Computed values

Within HSE06 hybrid DFT, NbSbO5 (space group Imma) is found to have a volume of 13.5 Å³/atom.
Within r2SCAN+rVV10, CdIn2GeN4 (space group I-42m) is found to have a volume of 14.2 Å³/atom.
InMoO3 (space group R3c) was studied in r2SCAN+U, where its volume equals 12.5 Å³/atom.
Within r2SCAN+U+rVV10, Cu(BF4)F (space group Pnma) is found to have a volume of 11.3 Å³/atom.
Within r2SCAN+rVV10, PbGeSe2 (space group R3m) is found to have a volume of 25.6 Å³/atom.
Li2GeSe3 (space group Cmc21) was studied in r2SCAN+rVV10, where its volume equals 23.5 Å³/atom.
Within r2SCAN+rVV10, Ca9Sn3Si4O16I8 (space group P1) is found to have a volume of 19.6 Å³/atom.
KTlSc3Te6 (space group C2) was studied in DFT (PBEsol), where its volume equals 32.2 Å³/atom.